Formula; Functional; Zero-field splitting D [MHz]; Contact coupling a of ¹³C at C1 [MHz]; Dipolar coupling b of ¹³C at C1 [MHz]
neutral VV center in 3C-SiC with two back Sn atoms under (−0.35, −0.35, +0.5)% strain; VASP (PBE); 1554; 73.9; 19.7